Calculated properties

BaSrNCl in R3m, Pb substituting for Sr, 1 in 7; TASK; theoretical width of the largest electronic gap close to EF: 2.683 eV; theoretical HOMO-LUMO gap: 2.683 eV
L12 CrNi3; r2SCAN+rVV10; net magnetic moment μ: 0.55 μB per atom
Ir4RhAl5 in P4/mmm; DFT-r2SCAN; unit-cell edge length a: 2.993 angstrom; lattice parameter c: 14.93 angstrom; crystallographic density Dx: 12.50 g/cc; ⟨dNN⟩: 2.585 angstrom; smallest interatomic separation: 2.574 angstrom
Pd2AuBi in Fm-3m, lead-for-bismuth substitution, substituted fraction x = 1/8; vdW-DF3-opt1; density of states within about 0.4 eV of the Fermi energy: 0.352 states/eV per atom
Zr17ZnO18 in R3; DFT-r2SCAN; unit-cell edge length a: 9.171 angstrom; lattice parameter c: 19.10 angstrom
ScCuSe2, (110)-cut slab, ca. 11 Å thick, in the ordered crystal's own setting, outermost Se sites occupied by S; HSEsol; theoretical Eg: 1.82 eV
Pd3AuSb8 in R-3; DFT-r2SCAN; unit-cell edge length a: 9.287 angstrom; lattice parameter c: 11.39 angstrom
ScGe in Pnma, neutral Ge interstitial, 32-atom cell, Sc-rich; DFT (LDA) (remark: doubtful: it includes the strain energy of another functional's geometry); defect formation energy: 4.16 eV
YScCSe in R3m, (11-20) face, 7.1 Å thick film; DFT (LDA); electron affinity (EA): 2.96 eV
PtAu3 in R-3m, (11-20) surface, 7.1 Å film; DFT-HSE06; workfunction: 4.99 eV
PtInF6 in C2/m; rVV10; mean atomic volume: 14.5 Å³ per atom
TaW2Mo, (010)-cut slab, ca. 11 Å thick, in the ordered crystal's own setting, outermost Mo sites occupied by Ti; DFT-r2SCAN; density of states within about 0.2 eV of the Fermi energy: 0.730 states/eV per atom
AgAuS in P21/m, As substituting for S, 1 in 12; MACE-MPA-0+D3(BJ) (machine-learned potential); energy of substitution: 0.80 eV
ordered Ga0.4Al0.6 in R-3m, (10-11) face, 5.0 Å thick film; MGGAC (remark: doubtful); density of states within about 0.2 eV of the Fermi energy: 0.301 states/eV per atom
TiTe (titanium monotelluride) in Pnma, (110) face, 9.7 Å thick film; DFT-r2SCAN; surface energy σ: 1.06 J m⁻²
Ba3SiS2O3 in R3m; DFT-r2SCAN; enthalpy of formation: -2.63 eV per atom
Hg4Zn3Te7 in Cm; HISS; theoretical width of the largest electronic gap close to EF: 0.785 eV; theoretical HOMO-LUMO gap: 0.785 eV
Fe3Ni8 in C2/m; DFT-HSE06 (remark: doubtful: it includes the strain energy of another functional's geometry); enthalpy of formation: -0.19 eV per atom
CaScTiPt2 in I-4m2, tantalum-for-scandium substitution, substituted fraction x = 1/5; DFT-HSE06; density of states within about 0.4 eV of the Fermi energy: 0.544 states/eV per atom
Pt3TeSSe4 in P3m1, neutral missing sulfur atom, 36-atom supercell, elemental reference states; r2SCAN+D3(BJ); defect formation energy: 1.58 eV
ordered Mg0.5Hg0.5Se in I-42d, silver-for-magnesium substitution, substituted fraction x = 1/10; r2SCAN+D3(BJ); energy of substitution: 3.55 eV
Li2O in Fm-3m, Ir substituting for Li, 1 in 32; DFT (LDA); net magnetic moment of the simulation cell (spin only): 2 μ_B; largest single-site spin moment (m_max): 1.298 μ_B
ordered Ge0.5Si0.5O2 in P2221, neutral missing oxygen atom (next to 1 Ge and 1 Si), 24-atom supercell, elemental reference states; SCAN (remark: doubtful: it includes the strain energy of another functional's geometry); defect formation energy: 4.16 eV
Pd3Tl2Se2 in R-3m; PET-OMAD-S (machine-learned potential); enthalpy of formation: -0.35 eV per atom
HfOsAs in P31m, neutral missing osmium atom, 27-atom supercell, elemental reference states; MACE-MPA-0 (machine-learned potential); defect formation energy: -0.04 eV
Nb2Ru3Al in P4/mmm, (110) face, 4.4 Å thick film; WC; density of states within about 0.2 eV of the Fermi energy: 0.831 states/eV per atom
Zr2VSe6 in R-3; HISS (remark: doubtful); theoretical Eg: 0.61 eV
Sr4AlGa5 in Amm2; BLYP; density of states within about 0.4 eV of the Fermi energy: 0.588 states/eV per atom
NiCuC4N4, neutral missing carbon atom in a sheet, 20-atom simulation cell; DFT-PBEsol; distance between the outermost atomic planes: 0.000 angstrom; mean radial displacement of the defect's first coordination shell (positive outward): -0.769 angstrom; max. displacement of host atoms: 0.928 angstrom
NaLi2AgI4 in I-42m, (100) face, 6.6 Å thick film; DFT-r2SCAN; theoretical minimum direct band gap: 3.156 eV
Ga4AlP3As2 in R3m, (11-20) face, 3.9 Å thick film; DFT-PBEsol; surface energy σ: 0.65 J m⁻²
Cu6Al in R-3m; PET-MAD-S 1.6 (machine-learned potential); mean atomic volume: 12.0 Å³ per atom